Calculated properties

Zr4Nb2C3N3 (C2/m, monoclinic), zirconium-site bismuth (Bi_Zr), 1 out of 12; vdW-DF3-opt1 (remark: doubtful: it includes the strain energy of another functional's geometry); ΔE_sub 7.42 eV
rhombohedral BiAlO3, aluminum-site tantalum (Ta_Al), 1 out of 8; r²SCAN+rVV10+SOC; ΔE_sub 2.07 eV
ZrGe2Si3N8 (Imm2, orthorhombic), nitrogen-site carbon (C_N) (next to 1 Ge and 3 Si), 1 out of 16; DFT-HSE06 (remark: doubtful: it includes the strain energy of another functional's geometry); ΔE_sub 3.59 eV
TiAl (P3m1), Nb substituting for Ti (site 1 of 5), 1 in 20; r²SCAN+SOC (remark: doubtful: it includes the strain energy of another functional's geometry); ΔE_sub 0.25 eV
ZrNi2In5 (C2/m), Fe substituting for Ni, 1 in 8; DFT-PBEsol; ΔE_sub 1.01 eV
Mg6ZnGa (Amm2, orthorhombic), gallium-site indium (In_Ga), 1 out of 8; DFT-HSE06; ΔE_sub -0.07 eV
Pd12AgSn3 (P4/mmm, tetragonal), tin-site lead (Pb_Sn) (site 1 of 2), 1 out of 6; DFT-HSE06; ΔE_sub 0.79 eV
Al3PSb2 (P3m1), Ge substituting for P (site 2 of 2), 1 in 8; PET-OMat-S (machine-learned potential); ΔE_sub 1.15 eV